Calculated properties

Task: estimate the r2SCAN result for monoclinic Zn8PdZr3 [Cm, No. 8].
Answer: unit-cell edge length a 8.862 angstrom, b 5.116 angstrom and lattice constant c 8.857 angstrom

Task: estimate the r2SCAN+SOC result for a (100)-oriented surface of tetragonal Au3BaGe [I4mm, No. 107] (9.5-Å-thick slab).
Answer: WF 3.69 eV

Task: estimate the PBEsol result for a free-standing 2D crystal of GaSe.
Answer: electron affinity χ 3.66 eV

Task: estimate the r2SCAN result for Pb_In in tetragonal SnIn2MgAs4 [I-42m, No. 121] (1 of 10 replaced).
Answer: unit-cell edge length a 6.124 angstrom, lattice constant c 12.12 angstrom, average bond length at the dopant site (4 nearest neighbors) 2.794 angstrom and relative change in mean atomic volume 1.252 %

Q: What does SevenNet-l3i5 (machine-learned potential) give for tetragonal Ni12TiSb3 [P4/mmm, No. 123]?
A: The K0 is 176 GPa.

Q: What does PBEsol+DMFT give for Cl substituting for O (site 4 of 4) in SrTiP2O8 [C2/c] (3.12% Cl) (remark: doubtful: the result may have an error that comes from the set-up or the analysis)?
A: The maximum long-time d-shell magnetic moment in the paramagnetic phase is 0.019 μB and the instantaneous d-shell moment (maximum over sites) is 1.064 μB.

Q: What does PET-OMat-S (machine-learned potential) give for Pd3Se [Cmcm] (remark: without LO-TO splitting)?
A: The highest phonon wavenumber at q = 0 (without LO–TO splitting) is 247 cm^-1.

Q: What does PBEsol give for Bi_Sn (site 2 of 2) in orthorhombic Sn3CoMn2 [Cmmm, No. 65] (1 of 18 replaced)?
A: The unit-cell edge length a is 5.289 angstrom, the b is 9.074 angstrom, the lattice constant c is 4.395 angstrom, the average bond length at the dopant site (6 nearest neighbors) is 2.705 angstrom and the relative change in mean atomic volume is 0.619 %.